Calculated properties

- α-aluminium oxide, Ni replacing Al, charge 0, spin 1/2, about C1 symmetry, nucleus: Al with 6 O at 1.84 to 1.98 Å, 3.49 Å from the atom with the most spin: PBEsol on HSE06 geometries quadrupole coupling eQVzz/h of ²⁷Al 2.27 MHz, net spin on the atom (in its Voronoi cell) 0.003 electrons